DFT results

HgAg2SI2 in Cmc21, (100) face, film thickness 6.8 Å by HSE06 → specific surface energy 0.11 J m-2